DFT results

| compound | symmetry | system | functional | remark | formation energy [eV per atom] | measured |
|---|---|---|---|---|---|---|
| FeCrSi2 | P21 | - | MACE-MPA-0 (machine-learned potential) | - | -0.4 | - |
| Cd3TeSe2 | Cmc21 | - | PW91 | doubtful: it includes the strain energy of another functional's geometry | -0.6 | - |
| Na4HF3 | Pm-3m | - | PET-MAD-S 1.6 (machine-learned potential) | - | -2.3 | - |
| CoCu2Au3In6 | P2/m | - | DFT-r2SCAN | doubtful: it includes the strain energy of another functional's geometry | -0.1 | - |
| ordered YAlGe0.5Si0.5 | C2/m | - | DFT-PBE | - | -0.7 | - |
| NbSTe | R3m | - | DFT-PBEsol | doubtful: it includes the strain energy of another functional's geometry | -0.8 | - |
| ordered Ba0.5Ca0.5SnO3 | Fm-3m | - | vdW-DF2 | - | -2.2 | - |
| KLaHfTiO6 | F-43m | - | SevenNet-l3i5 (machine-learned potential) | - | -3.1 | - |
| InScZnO4 | R3m | - | DFT-PBEsol | - | -2.3 | - |
| HfZrTaSe6 | Cm | 2D sheet, 1 layer | PET-OMAD-S (machine-learned potential) | doubtful: it includes the strain energy of another functional's geometry | -1.1 | - |
| ordered InTe0.5Se0.25S0.25 | Pm | - | PET-MAD-S 1.6+D3(BJ) (machine-learned potential) | - | -0.6 | - |
| MnS | Fm-3m | - | DFT (LDA) | not the ground state | -0.5 | MnS (amorphous): formation enthalpy -1.108 eV/atom (298.15 K, precipitated, pink) |
| HfN | P63/mmc | - | DFT-PBEsol | - | -1.9 | HfN (Fm-3m): formation enthalpy -369.3 kJ/mol (298 K) |
| V3MoO6 | R3 | - | r²SCAN+rVV10 | doubtful: it includes the strain energy of another functional's geometry | -2.4 | - |
| ordered Sn0.375Si0.5Ge0.125 | Cm | - | SCAN | - | 0.2 | - |
| SbGaSe2Te | R3m | sheet, 1 layer | PBE+D3(BJ) | - | -0.2 | - |
| BaSrF4 | R-3m | - | DFT (LDA) | - | -4.3 | - |
| In6P5As | R3 | - | DFT-r2SCAN | doubtful: it includes the strain energy of another functional's geometry | -0.4 | - |
| TaAsO5 | C2/c | - | DFT-PBEsol | - | -2.1 | - |
| ordered Mg0.125Cd0.375Zn0.5O | Cm | - | PW91 | doubtful: it includes the strain energy of another functional's geometry | -1.5 | - |
| Mg2Cd2ZnCuO6 | Cm | - | MACE-MPA-0 (machine-learned potential) | - | -1.6 | - |
| NaLiBa2Pd2H6 | P-3m1 | - | MACE-MPA-0 (machine-learned potential) | - | -0.5 | - |
| corundum-type In2S3 | - | - | RPBE | doubtful: it includes the strain energy of another functional's geometry | -0.4 | In2S3 (I41/amd): formation enthalpy -355.8 kJ/mol (298 K) |
| SnGe2N4 | P21/m | - | DFT-PBE | doubtful: it includes the strain energy of another functional's geometry | 0.1 | - |
| Si2CGe | R3m | - | DFT-PBEsol | - | 0.4 | - |
| nickeline (NiAs) | P63/mmc | - | r²SCAN+rVV10 | doubtful: it includes the strain energy of another functional's geometry | -0.3 | formation enthalpy -72 kJ/mol (hexagonal, 298 K) |
| Ta4Nb2CN5 | Pm | - | DFT-r2SCAN | doubtful: it includes the strain energy of another functional's geometry | -1.2 | - |
| Pr2TiAlO6 | R-3 | - | MACE-MPA-0 (machine-learned potential) | - | -3.3 | - |
| W3MoTeSe7 | Pm | - | optB86b-vdW | doubtful: it includes the strain energy of another functional's geometry | -0.4 | - |
| InSe | Pnnm | - | DFT-PBE | - | -0.5 | InSe (phase not stated): formation enthalpy -0.6115 eV/atom (powder, 298.15 K, uncertainty 13 kJ/mol, auxiliary data not documented, oxygen combustion calorimetry) |
| Ti3Ta3Al2C4 | P3m1 | - | rVV10 | doubtful: it includes the strain energy of another functional's geometry | -0.7 | - |
| ordered Hf0.25Zr0.75SiSe0.5S0.5 | I4mm | - | PET-OMAD-S (machine-learned potential) | - | -1.2 | - |